Simulation summary

compound	symmetry	system	functional	electron work function [eV]
Sc3AgIn2	P4/mmm	(110) surface, 4.7 Å film	DFT-r2SCAN	3.71